Calculated properties

An O atom (bonded to 3 Ga at 1.85 to 2.04 Å) in a-Ga-Zn-O (cation ratio Ga:Zn = 5:1) (defect-free, quenched sample 7) was studied in DFT (r2SCAN) (remark: such values missed their lab check; a learned potential made the glass), where its ¹⁷O NMR quadrupolar coupling parameter C_Q equals 6.32 MHz and its asymmetry parameter of the nuclear quadrupole interaction equals 0.31.
An O atom (bonded to 3 In; to 3 In and 1 Ga without the defect; 2.95 Å from the defect) at an O vacancy holding one H (charge +1; as H on metal; the missing O was bonded to 4 In; nearest metals In at 2.2 Å, In at 2.4 Å, In at 2.6 Å, In at 2.7 Å and Ga at 2.9 Å) in a-In-Ga-O (cation ratio In:Ga = 3:1) was studied in HSE06 on r2SCAN geometries (remark: such values missed their lab check; a learned potential made the glass), where its ¹⁷O NMR quadrupolar coupling parameter C_Q equals -3.42 MHz.
Within DFT (r2SCAN), an O atom (bonded to 2 In and 2 Zn; 3.31 Å from the defect) at an O vacancy holding two H (charge +2; as one H on metal and a hydroxyl; the missing O was bonded to 3 In and 1 Zn; nearest metals Zn at 1.7 Å, In at 2.0 Å, In at 2.6 Å, In at 3.0 Å and In at 3.6 Å) in amorphous In-Zn oxide (In:Zn = 1:3) (remark: such values missed their lab check; a learned potential made the glass; the sign means little, as η is near 1) is found to have a ¹⁷O NMR quadrupolar coupling parameter C_Q of -2.43 MHz and an asymmetry parameter of the nuclear quadrupole interaction of 0.91.
An O atom (bonded to 2 Ga and 1 Zn; 3.96 Å from the defect) at interstitial H (charge -1; as H on metal; nearest metals Zn at 1.7 Å, Zn at 1.7 Å, Ga at 3.1 Å, Ga at 3.2 Å and Ga at 3.4 Å) in a-Ga-Zn-O (cation ratio Ga:Zn = 1:1) was studied in DFT (r2SCAN) (remark: such values missed their lab check; a learned potential made the glass; usually not the lowest form at this charge; the sign means little, as η is near 1), where its ¹⁷O NMR quadrupolar coupling parameter C_Q equals -4.25 MHz and its asymmetry parameter of the nuclear quadrupole interaction equals 0.96.
Within DFT (r2SCAN), an O atom (bonded to 2 Ga and 2 Zn; 3.15 Å from the defect) at an O vacancy (charge +2; the missing O was bonded to 2 Ga and 1 Zn; nearest metals Zn at 2.2 Å, Ga at 2.9 Å, Ga at 3.4 Å, Ga at 3.4 Å and Zn at 3.4 Å) in a-Ga-Zn-O (cation ratio Ga:Zn = 2:1) (remark: such values missed their lab check; a learned potential made the glass; includes a lasting rearrangement of the glass) is found to have a ¹⁷O NMR quadrupolar coupling parameter C_Q of 2.76 MHz and an asymmetry parameter of the nuclear quadrupole interaction of 0.80.
Within LAK on r2SCAN geometries, an O atom (bonded to 1 Ga and 3 Zn; 3.15 Å from the defect) at an O vacancy holding two H (charge +2; as one H on metal and a hydroxyl; the missing O was bonded to 1 Ga and 3 Zn; nearest metals Ga at 1.7 Å, Zn at 2.1 Å, Zn at 2.1 Å, Zn at 2.3 Å and Zn at 3.4 Å) in a-Ga-Zn-O (cation ratio Ga:Zn = 1:5) (remark: such values missed their lab check; a learned potential made the glass) is found to have a ¹⁷O NMR quadrupolar coupling parameter C_Q of 2.90 MHz.
An O atom (bonded to 2 In and 1 Zn at 2.02 to 2.34 Å) in a-In-Zn-O (cation ratio In:Zn = 2:1) (defect-free, quenched sample 6) was studied in DFT (r2SCAN) (remark: such values missed their lab check; a learned potential made the glass), where its ¹⁷O NMR quadrupolar coupling parameter C_Q equals -5.18 MHz and its asymmetry parameter of the nuclear quadrupole interaction equals 0.51.
Within HSE06 on r2SCAN geometries, an O atom (neighbours In at 2.08 Å (which has 5 O), In at 2.15 Å (6 O), In at 2.16 Å (6 O); 2.51 Å from the defect) at interstitial H (charge -1; as H on metal; nearest metals In at 1.9 Å, Zn at 2.0 Å, In at 2.2 Å, In at 3.2 Å and In at 3.2 Å) in a-In-Zn-O (cation ratio In:Zn = 1:2) (remark: such values missed their lab check; a learned potential made the glass; usually not the lowest form at this charge) is found to have a ¹⁷O NMR quadrupolar coupling parameter C_Q of 5.89 MHz and an asymmetry parameter of the nuclear quadrupole interaction of 0.49.
Within HSE06 on r2SCAN geometries, an O atom (bonded to 2 Ga and 1 Zn; 3.73 Å from the defect) at interstitial H (charge -1; as H on metal; nearest metals Zn at 1.7 Å, Zn at 1.8 Å, Zn at 1.9 Å, Ga at 3.5 Å and In at 3.5 Å) in amorphous In-Ga-Zn oxide (In:Ga:Zn = 2:1:3) (remark: such values missed their lab check; a learned potential made the glass; usually not the lowest form at this charge; includes a lasting rearrangement of the glass) is found to have a ¹⁷O NMR quadrupolar coupling parameter C_Q of 4.25 MHz.
An O atom (bonded to 3 Ga at 1.90 to 1.98 Å) in Ga2O3 in the amorphous state (defect-free, quenched sample 8) was studied in HSE06 on r2SCAN geometries (remark: such values missed their lab check; a learned potential made the glass), where its ¹⁷O NMR quadrupolar coupling parameter C_Q equals 5.61 MHz.
Within HSE06 on r2SCAN geometries, an O atom (bonded to 2 Ga and 1 Zn; 3.64 Å from the defect) at an O vacancy (charge +2; the missing O was bonded to 1 Ga and 3 Zn; nearest metals Zn at 1.7 Å, Zn at 2.4 Å, Ga at 2.4 Å, Zn at 3.0 Å and Ga at 3.3 Å) in amorphous oxide with a metal composition of In:Ga:Zn = 1:1:2 (remark: such values missed their lab check; a learned potential made the glass; includes a lasting rearrangement of the glass) is found to have a ¹⁷O NMR quadrupolar coupling parameter C_Q of -3.42 MHz.
Within LAK on r2SCAN geometries, an O atom (bonded to 2 In and 2 Zn; 2.70 Å from the defect) at interstitial H (charge -1; as H on metal; nearest metals Zn at 1.6 Å, Zn at 1.8 Å, Ga at 2.5 Å, Zn at 3.1 Å and In at 3.2 Å) in amorphous oxide with a metal composition of In:Ga:Zn = 1:3:6 (remark: such values missed their lab check; a learned potential made the glass; usually not the lowest form at this charge) is found to have a ¹⁷O NMR quadrupolar coupling parameter C_Q of 3.49 MHz.
An O atom (bonded to 1 In, 2 Ga and 1 Zn; 2.93 Å from the defect) at an O vacancy with one H 2.9 Å away (charge -1; as H on metal; the missing O was bonded to 3 In; the metals nearest to the vacant site are In at 1.9 Å, In at 1.9 Å, In at 2.0 Å, Zn at 2.9 Å and Ga at 3.5 Å) in InGaZnO4 quenched into the amorphous state at 3 K ps⁻¹ was studied in HSE06 on r2SCAN geometries (remark: such values missed their lab check; a learned potential made the glass; metals trap two of the electrons, and in HSE06 such forms are almost never as stable as charge +1; includes a lasting rearrangement of the glass), where its ¹⁷O NMR quadrupolar coupling parameter C_Q equals 3.48 MHz.
An O atom (bonded to 1 In, 1 Ga and 1 Zn at 1.91 to 2.16 Å) in amorphous In-Ga-Zn oxide (In:Ga:Zn = 2:1:1) (defect-free, quenched sample 8) was studied in DFT (r2SCAN) (remark: such values missed their lab check; a learned potential made the glass), where its ¹⁷O NMR quadrupolar coupling parameter C_Q equals 5.00 MHz and its asymmetry parameter of the nuclear quadrupole interaction equals 0.76.
Within HSE06 on r2SCAN geometries, an O atom (bonded to 1 In, 2 Ga and 1 Zn at 1.83 to 2.42 Å) in amorphous oxide with a metal composition of In:Ga:Zn = 2:3:1 (defect-free, quenched sample 7) (remark: such values missed their lab check; a learned potential made the glass) is found to have a ¹⁷O NMR quadrupolar coupling parameter C_Q of 4.43 MHz.
An O atom (bonded to 2 In, 1 Ga and 1 Zn at 1.82 to 2.30 Å) in amorphous oxide with a metal composition of In:Ga:Zn = 4:1:1 (defect-free, quenched sample 6) was studied in DFT (r2SCAN) (remark: such values missed their lab check; a learned potential made the glass), where its ¹⁷O NMR quadrupolar coupling parameter C_Q equals -1.84 MHz and its asymmetry parameter of the nuclear quadrupole interaction equals 0.76.
An O atom (bonded to 1 In and 2 Ga; 2.99 Å from the defect) at an O vacancy holding one H (charge -1; as H on metal; the missing O was bonded to 3 In and 1 Ga; nearest metals In at 1.6 Å, Ga at 1.7 Å, In at 2.4 Å, In at 2.4 Å and Ga at 3.6 Å) in a-In-Ga-O (cation ratio In:Ga = 1:1) was studied in LAK on r2SCAN geometries (remark: such values missed their lab check; a learned potential made the glass; metals trap two of the electrons, and in HSE06 such forms are almost never as stable as charge +1), where its ¹⁷O NMR quadrupolar coupling parameter C_Q equals 5.83 MHz.
An O atom (bonded to 2 In and 1 Ga; 2.72 Å from the defect) at an O vacancy (charge +2; the missing O was bonded to 2 In and 2 Ga; nearest metals In at 1.8 Å, Ga at 2.1 Å, In at 2.2 Å, Ga at 2.6 Å and Ga at 3.4 Å) in amorphous In-Ga oxide (In:Ga = 2:1) was studied in HSE06 on r2SCAN geometries (remark: such values missed their lab check; a learned potential made the glass; includes a lasting rearrangement of the glass), where its ¹⁷O NMR quadrupolar coupling parameter C_Q equals 4.58 MHz.
Within HSE06 on r2SCAN geometries, an O atom (bonded to 4 Zn; 3.67 Å from the defect) at interstitial H (charge -1; as a hydroxyl; nearest metals Zn at 2.4 Å, Zn at 2.6 Å, Zn at 2.7 Å, Zn at 2.9 Å and Zn at 3.0 Å) in a-In-Zn-O (cation ratio In:Zn = 1:5) (remark: such values missed their lab check; a learned potential made the glass; it may ionize in a larger cell; metals trap two of the electrons, and in HSE06 such forms are almost never as stable as charge +1) is found to have a ¹⁷O NMR quadrupolar coupling parameter C_Q of -3.46 MHz.
Within HSE06 on r2SCAN geometries, an O atom (bonded to 3 In and 1 Zn; 2.63 Å from the defect) at interstitial H (charge -1; as a hydroxyl; nearest metals In at 2.5 Å, In at 2.5 Å, In at 2.7 Å, Zn at 2.8 Å and In at 2.9 Å) in a-In-Zn-O (cation ratio In:Zn = 1:1) (remark: such values missed their lab check; a learned potential made the glass; it may ionize in a larger cell; metals trap two of the electrons, and in HSE06 such forms are almost never as stable as charge +1) is found to have a ¹⁷O NMR quadrupolar coupling parameter C_Q of 2.26 MHz.
An O atom (bonded to 4 In at 2.09 to 2.45 Å) in In2O3 in the amorphous state (defect-free, quenched sample 7) was studied in HSE06 on r2SCAN geometries (remark: such values missed their lab check; a learned potential made the glass; the sign means little, as η is near 1), where its ¹⁷O NMR quadrupolar coupling parameter C_Q equals -2.94 MHz.
An O atom (bonded to 3 Ga; 3.65 Å from the defect) at an O vacancy holding one H (charge -1; as H on metal; the missing O was bonded to 3 Ga; nearest metals Ga at 1.8 Å, Ga at 1.8 Å, Ga at 2.0 Å, Ga at 3.3 Å and Ga at 3.6 Å) in a-In-Ga-O (cation ratio In:Ga = 1:5) was studied in DFT (r2SCAN) (remark: such values missed their lab check; a learned potential made the glass; metals trap two of the electrons, and in HSE06 such forms are almost never as stable as charge +1), where its ¹⁷O NMR quadrupolar coupling parameter C_Q equals 6.75 MHz and its asymmetry parameter of the nuclear quadrupole interaction equals 0.15.
An O atom (bonded to 2 In and 1 Ga; 3.62 Å from the defect) at an O vacancy (charge 0; the missing O was bonded to 3 In; nearest metals In at 1.9 Å, In at 1.9 Å, In at 2.5 Å, In at 3.0 Å and Ga at 3.4 Å) in amorphous In-Ga-Zn oxide (In:Ga:Zn = 3:2:1) was studied in DFT (r2SCAN) (remark: such values missed their lab check; a learned potential made the glass), where its ¹⁷O NMR quadrupolar coupling parameter C_Q equals 5.49 MHz and its asymmetry parameter of the nuclear quadrupole interaction equals 0.88.
Within DFT (r2SCAN), an O atom (bonded to 1 In and 2 Ga; 3.18 Å from the defect) at an O vacancy (charge 0; the missing O was bonded to 2 Ga and 1 Zn; nearest metals Zn at 1.3 Å, Ga at 1.5 Å, Ga at 2.9 Å, Ga at 3.2 Å and Ga at 3.3 Å) in amorphous oxide with a metal composition of In:Ga:Zn = 1:4:1 (remark: such values missed their lab check; a learned potential made the glass) is found to have a ¹⁷O NMR quadrupolar coupling parameter C_Q of 4.93 MHz and an asymmetry parameter of the nuclear quadrupole interaction of 0.36.
Within LAK on r2SCAN geometries, an O atom (bonded to 3 Zn; 1.72 Å from the defect) at interstitial H (charge +1; as a hydroxyl; nearest metals Ga at 2.4 Å, Zn at 2.4 Å, Zn at 2.5 Å, Zn at 2.9 Å and Zn at 3.0 Å) in a-Ga-Zn-O (cation ratio Ga:Zn = 1:2) (remark: such values missed their lab check; a learned potential made the glass; includes a lasting rearrangement of the glass) is found to have a ¹⁷O NMR quadrupolar coupling parameter C_Q of 2.63 MHz.
Within LAK on r2SCAN geometries, an O atom (bonded to 2 Ga; to 1 In and 2 Ga without the defect; 2.67 Å from the defect) at an O vacancy holding one H (charge -1; as H on metal; the missing O was bonded to 2 In and 1 Ga; nearest metals Ga at 1.6 Å, In at 2.4 Å, In at 2.5 Å, Ga at 3.2 Å and Ga at 3.4 Å) in amorphous In-Ga oxide (In:Ga = 1:2) (remark: such values missed their lab check; a learned potential made the glass; metals trap two of the electrons, and in HSE06 such forms are almost never as stable as charge +1; includes a lasting rearrangement of the glass) is found to have a ¹⁷O NMR quadrupolar coupling parameter C_Q of -6.21 MHz.
An O atom (bonded to 4 In; 3.23 Å from the defect) at an O vacancy holding one H (charge -1; as H on metal; the missing O was bonded to 3 In and 1 Ga; nearest metals Ga at 1.6 Å, In at 1.8 Å, In at 2.3 Å, In at 2.7 Å and In at 3.4 Å) in amorphous oxide with a metal composition of In:Ga:Zn = 3:1:1 was studied in DFT (r2SCAN) (remark: such values missed their lab check; a learned potential made the glass; metals trap two of the electrons, and in HSE06 such forms are almost never as stable as charge +1), where its ¹⁷O NMR quadrupolar coupling parameter C_Q equals 3.69 MHz and its asymmetry parameter of the nuclear quadrupole interaction equals 0.44.
An O atom (bonded to 1 In, 2 Ga and 1 Zn; 3.21 Å from the defect) at interstitial H (charge -1; as a hydroxyl; nearest metals Ga at 2.4 Å, Zn at 2.4 Å, In at 2.7 Å, Ga at 3.0 Å and Ga at 3.0 Å) in amorphous oxide with a metal composition of In:Ga:Zn = 1:3:2 was studied in LAK on r2SCAN geometries (remark: such values missed their lab check; a learned potential made the glass; metals trap two of the electrons, and in HSE06 such forms are almost never as stable as charge +1), where its ¹⁷O NMR quadrupolar coupling parameter C_Q equals 2.65 MHz.